Within r2SCAN meta-GGA, PbSnSSe [Amm2] (external pressure of 4 GPa) is found to have a longest Pb–X distance (X = first-shell neighbor) of 2.954 angstrom and a change in cell volume of -8.992 %.

TiNiAl$_{2}$ [Fm$\bar{3}$m] was studied in MACE-MPA-0 (machine-learned potential), where its volume equals 13.8 A^3/atom.

Within PW91, BaMn$_{2}$As$_{2}$ [I4/mmm] (external pressure of 20 GPa) is found to have a net magnetic moment μ of 0.59 μB/atom.

A 2D sheet of SnSe (ε$_{biax}$ = +1.5% in plane) was studied in DFT-LDA, where its calculated E$_{g}$^dir equals 1.002 eV.